We ran PET-OMAD-S (machine-learned potential) on PbSiGe2 (R3m, #160) and found that its elastic constant C44 is 18.67 GPa. When YScPb (I4/mmm) is calculated with PET-OMat-S (machine-learned potential), the elastic constant C44 is 31.85 GPa. We ran PET-OMat-S (machine-learned potential) on In2GaAs3 (I-4m2, #119) and found that its elastic constant C44 is 36.13 GPa, its Poisson's ratio (Hill average) is 0.273, its Vickers hardness (empirical estimate) is 4.159 GPa, its longitudinal speed of sound in a polycrystal is 4.103 km/s, its transverse speed of sound in a polycrystal is 2.292 km/s and its elastic Debye temperature is 251.2 K. When Al3NPAs (P3m1, #156) is calculated with MACE-MPA-0 (machine-learned potential), the elastic constant C44 is 33.25 GPa, the Poisson's ratio (Hill average) is 0.340, the Vickers hardness (empirical estimate) is 5.026 GPa, the longitudinal speed of sound in a polycrystal is 6.641 km/s, the transverse speed of sound in a polycrystal is 3.267 km/s and the elastic Debye temperature is 418.1 K. When rock-salt zinc telluride is calculated with GGA-PBEsol, the elastic constant C44 is 19.24 GPa, the Poisson's ratio (Hill average) is 0.323, the longitudinal speed of sound in a polycrystal is 3.751 km/s, the transverse speed of sound in a polycrystal is 1.918 km/s and the elastic Debye temperature is 226.0 K. In experiments on ZnTe (F-43m), the Poisson's ratio is 0.3 and the longitudinal speed of sound is 3.8 km/s (298 K). In experiments on ZnTe (zincblende, F-43m), the Debye temperature is 223 K (from elastic constants, low-temperature limit). When STAS (Sr3Al3Si2TaO14) (on the lattice of Sr3Ga3Si2TaO14) is calculated with SevenNet-l3i5+D3(BJ) (machine-learned potential), the elastic constant C44 is 54.15 GPa, the Poisson's ratio (Hill average) is 0.263, the longitudinal speed of sound in a polycrystal is 5.961 km/s, the transverse speed of sound in a polycrystal is 3.382 km/s and the elastic Debye temperature is 472.1 K. We ran MACE-MPA-0 (machine-learned potential) on zinc metastannate (R32, #155) and found that its elastic constant C44 is 46.28 GPa, its Poisson's ratio (Hill average) is 0.357, its longitudinal speed of sound in a polycrystal is 5.859 km/s, its transverse speed of sound in a polycrystal is 2.765 km/s and its elastic Debye temperature is 406.4 K. We ran PET-OMAD-S (machine-learned potential) on Ba2Cu2PSb (P-6m2) and found that its elastic constant C44 is 30.21 GPa. When Sr2LaTaO6 (R-3) is calculated with SevenNet-l3i5 (machine-learned potential), the elastic constant C44 is 39.27 GPa, the Poisson's ratio (Hill average) is 0.323, the longitudinal speed of sound in a polycrystal is 5.307 km/s, the transverse speed of sound in a polycrystal is 2.714 km/s and the elastic Debye temperature is 362.3 K. When MgCdZnO3 (P3m1, #156) is calculated with GGA-PBEsol, the elastic constant C44 is 21.13 GPa, the Poisson's ratio (Hill average) is 0.391, the longitudinal speed of sound in a polycrystal is 5.427 km/s, the transverse speed of sound in a polycrystal is 2.295 km/s and the elastic Debye temperature is 327.0 K. We ran GGA-PBE on hafnium nitride (Fm-3m, #225) (on the lattice of TiN) and found that its elastic constant C44 is 147.3 GPa, its Poisson's ratio (Hill average) is 0.301, its longitudinal speed of sound in a polycrystal is 7.320 km/s, its transverse speed of sound in a polycrystal is 3.902 km/s and its elastic Debye temperature is 610.4 K. As measured, unstrained HfN (B1, Fm-3m) has a Debye temperature of 421 K (calorimetric, computed per mole of metal atoms, not per mole of all atoms, low-temperature specific heat). As measured, unstrained HfN (cubic, Fm-3m) has a Poisson's ratio of 0.25. We ran SevenNet-0 (machine-learned potential) on AuAl (R-3m, #166) and found that its elastic constant C44 is 25.90 GPa and its Poisson's ratio (Hill average) is 0.435. When cadmium germanium nitride (R3m, #160) is calculated with MACE-MPA-0 (machine-learned potential), the elastic constant C44 is 31.01 GPa, the Poisson's ratio (Hill average) is 0.350, the longitudinal speed of sound in a polycrystal is 5.163 km/s, the transverse speed of sound in a polycrystal is 2.480 km/s and the elastic Debye temperature is 343.6 K. We ran r²SCAN on Au (Fm-3m) and found that its elastic constant C44 is 25.94 GPa. As measured, Au (Fm-3m) has a C44 of 42 GPa (cubic, single crystal, 296.5 K). We ran MACE-MPA-0 (machine-learned potential) on MnCo3PbSi3 (R3) and found that its elastic constant C44 is 52.62 GPa, its Poisson's ratio (Hill average) is 0.293, its longitudinal speed of sound in a polycrystal is 4.733 km/s, its transverse speed of sound in a polycrystal is 2.561 km/s and its elastic Debye temperature is 361.4 K. We ran PET-MAD-S 1.6 (machine-learned potential) on KTlI2 (P-3m1, #164) and found that its elastic constant C44 is 10.72 GPa, its Poisson's ratio (Hill average) is 0.311, its longitudinal speed of sound in a polycrystal is 2.108 km/s, its transverse speed of sound in a polycrystal is 1.105 km/s and its elastic Debye temperature is 104.0 K.